Crystal	Symmetry	Case	Method	Remark	Result
Cd5Zn2SSe6	R3m	+4.5% equibiaxial strain in (10-10), other strain components zero	GGA-PBEsol	doubtful	energy relative to the unstrained cell 37.98 meV/atom
Sc2Ge2Te5	P-3m1	+2.4% biaxial strain in the (0001) plane	rev-vdW-DF2	-	energy relative to the unstrained cell 7.893 meV/atom; mean in-plane stress, positive in tension 1.828 GPa
In3GaN4	Pm	ε_[010] = -0.8%, uniaxial	GGA-PBEsol	-	energy relative to the unstrained cell 0.514 meV/atom; uniaxial stress, positive in tension -1.350 GPa
Co3NiSi8	R-3m	-1% uniaxial strain along [1-100]	GFN1-xTB (tight binding)	-	energy relative to the unstrained cell 0.508 meV/atom; uniaxial stress, positive in tension -1.204 GPa
Zn3STe2	Cm	-1.5% biaxial strain parallel to (010)	PET-OMat-S (machine-learned potential)	-	energy relative to the unstrained cell 3.447 meV/atom; mean in-plane stress, positive in tension -1.453 GPa
rutile ZnF2	P42/mnm	uniaxial [001] strain of +3%, laterally clamped	GGA-PBE	-	energy relative to the unstrained cell 4.940 meV/atom; uniaxial stress, positive in tension 4.988 GPa
MgZn3O4	Cm	ε_[001] = +3%, uniaxial	rigid-ion Morse (force field)	-	energy relative to the unstrained cell 3.154 meV/atom; uniaxial stress, positive in tension 2.924 GPa
Ta5TiC6	C2/m	+2.4% biaxial strain in the (001) plane	SevenNet-0 (machine-learned potential)	-	energy relative to the unstrained cell 17.16 meV/atom; mean in-plane stress, positive in tension 10.24 GPa
Mo2SeS3	-	ultrathin sheet, in-plane strain: +1.6%, biaxial	GGA-PBE	-	energy relative to the unstrained cell 7.289 meV/atom; mean in-plane stress, positive in tension 2.355 N/m
ZrTiO4	I-4m2	+2% equibiaxial strain in (001), other strain components zero	PET-MAD-S 1.6 (machine-learned potential)	-	energy relative to the unstrained cell 13.56 meV/atom; mean in-plane stress, positive in tension 8.052 GPa
TiMo3Fe8	P3m1	ε_[0001] = -0.5%, uniaxial	EAM (force field)	-	energy relative to the unstrained cell 0.248 meV/atom; uniaxial stress, positive in tension -1.189 GPa
CeCu2SiGe	I4mm	-0.8% biaxial strain in the (100) plane	GGA-PBEsol	-	energy relative to the unstrained cell 1.330 meV/atom; mean in-plane stress, positive in tension -1.986 GPa